Simulation summary

1. bare wurtzite ZnO(10-10), surface Zn atom (bonded to 3 O, and to N of the adsorbate; level with the adsorbate-free surface's top heavy atom; one of 2 alike) beside the adsorbed product of the step ZrCp(NMe2)3 → Zr(C5H5)(NMe2)2* + NMe2*, coverage 0.75 per nm²: r2SCAN+rVV10 (remark: the product may have lower forms) shortest bond length Zn-O 1.90 Å, longest bond length Zn-O 2.15 Å, bond length Zn-N (to the adsorbate) 2.02 Å